DFT results

formula	symmetry	case	functional	remark	result
BeB<sub>2</sub>C<sub>2</sub>	No. 59	-	r²SCAN	-	effective LO phonon energy ħω_LO 117 meV
Zn<sub>4</sub>P<sub>6</sub>N<sub>12</sub>S	No. 217	-	r²SCAN	without LO-TO splitting	top zone-centre optical mode 1137 1/cm
CdInPS	No. 160	-	r²SCAN+rVV10	without LO-TO splitting	top zone-centre optical mode 320 1/cm
C3H4AgN3	Pna21	-	r²SCAN and r²SCAN+rVV10	-	high-frequency dielectric constant 3.16; ionic dielectric constant 0.88; index of refraction (n) 1.78; optical anisotropy Δn 0.206; sub-bandgap reflectance 0.079; α<sub>e</sub> 10.7 Å³ per formula unit
ordered In<sub>0.75</sub>Ga<sub>0.25</sub>N	No. 8	-	r²SCAN	-	⟨ε<sub>static</sub>⟩ 13.4; mean energy ⟨ħω⟩ of the polar phonon modes 74 meV; ⟨ħω_ph⟩ 44 meV
Cu<sub>2</sub>CrSe<sub>4</sub>	No. 121	-	r²SCAN+rVV10	-	vibrational free energy F<sub>vib</sub> at T = 50 K 33 meV/atom; vibrational free energy F<sub>vib</sub> at T = 100 K 28 meV/atom; vibrational free energy F<sub>vib</sub> at T = 200 K 8 meV/atom; vibrational free energy F<sub>vib</sub> at T = 298 K -23 meV/atom; vibrational free energy F<sub>vib</sub> at T = 600 K -159 meV/atom; vibrational free energy F<sub>vib</sub> at T = 1000 K -399 meV/atom
Sc2AlF9	P-3m1	electrons	HSE06+SOC	-	(S²σ/τ)_max at T = 300 K 30 ×10¹⁰ W/(m K² s); (S²σ/τ)_max at T = 600 K 39 ×10¹⁰ W/(m K² s); (S²σ/τ)_max at T = 900 K 41 ×10¹⁰ W/(m K² s)
TeSe	No. 1	at 300 kelvin	r²SCAN+rVV10	-	phonon frequency below which 50% of the heat is carried for a grain size of 100 nm 35 1/cm; phonon frequency below which 90% of the heat is carried for a grain size of 100 nm 58 1/cm
Y<sub>2</sub>TeO<sub>6</sub>	No. 19	-	r²SCAN	signs depend on the cell's orientation	d14 coefficient for second-harmonic generation 0.05 pm/V
Cd2TeSe	P3m1	-	r²SCAN+SOC	The undoped crystal's own electrons and holes change the coefficient by 10 μV/K or more up to 10¹⁸ per cm³ at 600 K and up to 10¹⁹ at 900 K, and the second set's often at heavier doping and lower temperature too. Those values, of which some even have their sign reversed, hang on the gap, and on giving electrons and holes the same relaxation time. r2SCAN usually makes a gap too narrow. HSE06 gives these bands a gap of 0.78 eV	thermopower S (undoped, a direction, 300 K) -272 μV K⁻¹; thermopower S (undoped, a direction, 600 K) -164 μV K⁻¹; thermopower S (undoped, a direction, 900 K) -123 μV K⁻¹; undoped c-axis Seebeck coefficient at 300 K -778 μV K⁻¹; undoped c-axis Seebeck coefficient at 600 K -434 μV K⁻¹; undoped c-axis Seebeck coefficient at 900 K -318 μV K⁻¹
Ga<sub>2</sub>SnSe<sub>4</sub>	No. 66	p-type transport	r²SCAN+SOC	-	Seebeck coefficient at 900 K and a carrier concentration of 1e+18 cm⁻³ 637 μV K⁻¹; Seebeck coefficient at 900 K and a carrier concentration of 1e+19 cm⁻³ 440 μV K⁻¹; Seebeck coefficient at 900 K and a carrier concentration of 1e+20 cm⁻³ 250 μV K⁻¹; Seebeck coefficient at 900 K and a carrier concentration of 1e+21 cm⁻³ 87 μV K⁻¹
CrSiF<sub>6</sub>	No. 2	-	r²SCAN+U	without LO-TO splitting	top zone-centre optical mode 793 1/cm
ordered Mg<sub>0.75</sub>Hg<sub>0.25</sub>Se	No. 31	-	r²SCAN+rVV10 and r²SCAN	-	electron–LO-phonon coupling constant α<sub>e</sub> 0.881; e⁻ polaron binding energy 23 meV; polaron mass for electrons 0.24 m0; Fröhlich coupling constant α for holes 2.11; hole-polaron binding energy E<sub>b</sub> 57 meV; effective mass of the hole polaron 2.0 m0
Y5Ir3	P63/mcm	-	r²SCAN	has imaginary modes	largest imaginary phonon frequency -21 1/cm; ω<sub>max</sub> 234 1/cm
Sc<sub>4</sub>C<sub>2</sub>SbSe	No. 187	-	PBEsol+SOC	-	highest phonon energy ħω_max 69 meV
zinc monoxide	-	Zn 2p, reference: zinc, in space group 194	r²SCAN	-	binding energy below the valence band edge 1019.92 eV; XPS chemical shift -1.88 eV; initial-state BE shift -3.92 eV; screening contribution to the core-level shift 2.05 eV